crystal	case	method	remark	quadrupole coupling C_Q of ⁶⁷Zn [MHz]
a-InGaZnO₄	Zn atom (bonded to 4 O; 3.82 Å from the defect) at interstitial H (charge -1; as a hydroxyl; nearest metals Zn at 2.4 Å, Ga at 2.4 Å, Zn at 2.7 Å, In at 3.1 Å and In at 3.3 Å)	LAK on r²SCAN geometries	such values missed their lab check; a learned potential made the glass; metals trap two of the electrons, and in HSE06 such forms are almost never as stable as charge +1; includes a lasting rearrangement of the glass	19.8